Simulation summary

| formula | symmetry | case | functional | remark | result |
|---|---|---|---|---|---|
| inverse Heusler Fe₂CoGe | - | Al_Co, substitution level 1/8 | PBEsol+DMFT | - | largest paramagnetic-state d-shell local moment at long times 2.457 μB; largest instantaneous d-electron local moment 2.680 μB |
| FeCo₂ | No. 123 | neutral V_Co (next to 4 Co and 4 Fe), 24-atom supercell | PBEsol+DMFT | - | largest paramagnetic-state d-shell local moment at long times 2.478 μB; largest instantaneous d-electron local moment 2.734 μB |
| Mn4GaAl5 | C2/m | (100) surface, 5.9 Å film | PBEsol+DMFT | - | largest paramagnetic-state d-shell local moment at long times 3.578 μB; largest instantaneous d-electron local moment 3.698 μB |
| WTi2SiC4 | P3m1 | Cr substituting for W, 1 in 4 | PBEsol+DMFT | - | largest paramagnetic-state d-shell local moment at long times 2.099 μB; largest instantaneous d-electron local moment 2.612 μB |
| Ti2TaFe | I4/mmm | - | PBEsol+DMFT | - | largest paramagnetic-state d-shell local moment at long times 0.438 μB; largest instantaneous d-electron local moment 1.742 μB; quasi-particle mass in units of the bare band mass 1.312 |
| Sr2ZrMnO6 | Fm-3m | N substituting for O, 1 in 24 | PBEsol+DMFT | not the ground state | largest paramagnetic-state d-shell local moment at long times 2.943 μB; largest instantaneous d-electron local moment 3.145 μB |
| Fe₃Co₄Ge₂(0001) surface | No. 164 | film 7.4 angstroms in thickness | PBEsol+DMFT | - | largest paramagnetic-state d-shell local moment at long times 2.680 μB; largest instantaneous d-electron local moment 2.816 μB |
| Sc₂FeC₂ | No. 12 | - | PBEsol+DMFT | - | largest paramagnetic-state d-shell local moment at long times 0.669 μB; largest instantaneous d-electron local moment 1.853 μB; quasi-particle mass in units of the bare band mass 1.764 |